Simulation summary

According to HSE06 (partly with r²SCAN force constants) + T-matrix, Mo substituting for Al in zinc-blende AlP in F-43m (charge +1, 2 unpaired electrons) (remark: not checked against measurements; the defect's scattering is probably a little low; a charged defect's resonance can depend on the cell's size; leaves out scattering by the defect's spin or reorientation) has a lowest resonant phonon-scattering frequency (sharp or broad, from the scattering phase shifts) of 2.9 THz.
At the HSE06 (partly with r²SCAN force constants) + T-matrix level, the oxygen monovacancy (V_O) in beta-Ga2O3 (threefold (two octahedral Ga neighbors) O site, charge +2) (remark: not checked against measurements; the defect's scattering is probably a little low; a charged defect's resonance can depend on the cell's size; a lower structure may have been missed; this charge state may not be the stable one) shows a lowest resonant phonon-scattering frequency (sharp or broad, from the scattering phase shifts) of 2.0 THz.
According to HSE06 (partly with r²SCAN force constants) + T-matrix, Mo substituting for Si in 3C-SiC in F-43m (charge +2) (remark: not checked against measurements; the defect's scattering is probably a little low; a charged defect's resonance can depend on the cell's size; from a small supercell, whose images affect the defect strongly) has a lowest resonant phonon-scattering frequency (sharp or broad, from the scattering phase shifts) of 5.7 THz.
At the PBEsol (partly with r²SCAN force constants) + T-matrix level, a Pt interstitial in beta-Si3N4 (neutral) (remark: not checked against measurements; the change in the bonds probably reaches beyond the atoms calculated; this method makes the pure crystal's conductivity far too high) shows a lowest resonant phonon-scattering frequency (sharp or broad, from the scattering phase shifts) of 1.5 THz.
According to HSE06 (partly with r²SCAN force constants) + T-matrix, W substituting for Ga in wurtzite GaN in P63mc (charge +1, 2 unpaired electrons) (remark: not checked against measurements; the defect's scattering is probably a little low; a charged defect's resonance can depend on the cell's size; leaves out scattering by the defect's spin or reorientation; from a small supercell, whose images affect the defect strongly) has a lowest resonant phonon-scattering frequency (sharp or broad, from the scattering phase shifts) of 2.4 THz.
According to r²SCAN + T-matrix, interstitial Ni in diamond cubic Si in Fd-3m (neutral) (remark: not checked against measurements; rough, as an atom is too loosely held to be harmonic) has a lowest resonant phonon-scattering frequency (sharp or broad, from the scattering phase shifts) of 1.6 THz.
According to HSE06 (partly with r²SCAN force constants) + T-matrix, H substituting for O in wurtzite ZnO (charge +1) (remark: not checked against measurements; the defect's scattering is probably a little low; a charged defect's resonance can depend on the cell's size; rough, as an atom is too loosely held to be harmonic) has a lowest resonant phonon-scattering frequency (sharp or broad, from the scattering phase shifts) of 1.1 THz.
At the PBEsol (partly with r²SCAN force constants) + T-matrix level, Ca substituting for Hf in monoclinic HfO2 in P21/c (charge -2) (remark: not checked against measurements; the defect's scattering is probably a little low; a charged defect's resonance can depend on the cell's size; the host's anharmonic force constants fit less well than usual) shows a lowest resonant phonon-scattering frequency (sharp or broad, from the scattering phase shifts) of 4.5 THz.
At the r²SCAN + T-matrix level, interstitial N in C in Fd-3m (charge -1) (remark: not checked against measurements) shows a lowest resonant phonon-scattering frequency (sharp or broad, from the scattering phase shifts) of 10 THz.
At the r²SCAN + T-matrix level, P substituting for Sb in aluminum antimonide AlSb in F-43m (neutral) (remark: not checked against measurements) shows a lowest resonant phonon-scattering frequency (sharp or broad, from the scattering phase shifts) of 3.2 THz.
At the PBEsol (partly with r²SCAN force constants) + T-matrix level, a Fe interstitial in zinc-blende AlAs in F-43m (neutral, 2 unpaired electrons) (remark: not checked against measurements; leaves out scattering by the defect's spin or reorientation) shows a lowest resonant phonon-scattering frequency (sharp or broad, from the scattering phase shifts) of 4.2 THz.